AgAuSr in P-6m2 by r²SCAN -> density of states at the Fermi level 0.32 per eV per atom
Au3Sr2Zn5 in P-4m2 by r²SCAN -> density of states at the Fermi level 0.40 per eV per atom
AgAl2Cu in Cmcm by r²SCAN -> density of states at the Fermi level 0.27 per eV per atom
CePtSi2 in Cmcm by r²SCAN -> density of states at the Fermi level 0.68 per eV per atom
In3Ni12Sb in P4/mmm by r²SCAN -> density of states at the Fermi level 0.65 per eV per atom
MgRh4SnZn2 in P4/mmm by r²SCAN -> density of states at the Fermi level 0.30 per eV per atom
AuNNi3 in Cmmm by r²SCAN -> density of states at the Fermi level 0.68 per eV per atom
Ca4N8TaZr3 in R-3m by r²SCAN -> density of states at the Fermi level 0.13 per eV per atom
AuCaGaLa in F-43m by r²SCAN -> density of states at the Fermi level 0.69 per eV per atom
AuMgZn2 in Cmcm by r²SCAN -> density of states at the Fermi level 0.30 per eV per atom
Al7Fe2LaMg in Pbam by r²SCAN -> density of states at the Fermi level 0.40 per eV per atom
Au2Ba8Mg in C2/m by r²SCAN -> density of states at the Fermi level 1.02 per eV per atom